amorphous mixed oxide of indium, gallium and zinc in the atomic proportions 5:1:6, In atom (with a share of the trapped electrons; neighbours O at 2.10, 2.15, 2.18 and 2.58 Å; nearest metal Zn at 2.65 Å; 4.13 Å from the defect) at interstitial H (charge -1; as a hydroxyl; nearest metals Zn at 2.5 Å, Zn at 2.6 Å, Ga at 2.6 Å, Zn at 2.7 Å and Zn at 3.0 Å); DFT (r2SCAN) (remark: such values missed their lab check, which had only other elements; a learned potential made the glass; it may ionize in a larger cell; metals trap two of the electrons, and in HSE06 such forms are almost never as stable as charge +1; includes a lasting rearrangement of the glass); indium-115 quadrupolar coupling C_Q -272 MHz; quadrupole asymmetry parameter η 0.65
(0001) surface of β-Si$_{3}$N$_{4}$ with NH$_{2}$ and NH coverages of 6.0 and 6.0 nm⁻², C atom (in a molecule with no bond to the surface; bonded to N and 3 C; one of 2 alike) of intact adsorbed SiH2(NHtBu)2, θ = 0.67 nm⁻²; r²SCAN+rVV10; d_C-N 1.47 Å; smallest bond length d(C–C) 1.52 Å; d$_{max}$(C–C) 1.53 Å; perpendicular height above the outermost heavy atom of the adsorbate-free substrate 3.5 Å
bare β-Ga2O3(010), ordered monolayer of the carboxylic acid C11H5F17O2 (R-COOH → RCOO* + H*, R = 1H,1H,2H,2H-perfluorodecyl, H* on a surface anion), 2.91 molecules per nm², 2 per cell; r²SCAN+rVV10 on rev-vdW-DF2 geometries (remark: this kind of calculation missed its lab check; such changes were mostly too negative); work function shift relative to the uncoated surface, from the vacuum potential step in the absence of band bending -0.02 eV
Mg in fcc Al: grain-boundary diffusion, Σ9 (221)[1$\bar{1}$0] symmetric tilt; DFT (r2SCAN) (remark: this method missed its lab check; may depend on the cell's width); Q along [1$\bar{1}$0] (formation + migration) 0.82 eV; change in diffusion activation energy from bulk to boundary (direction of lowest activation energy) -0.63 eV; Q$_{gb}$,min − Q$_{bulk}$ + E$_{seg}$ -0.78 eV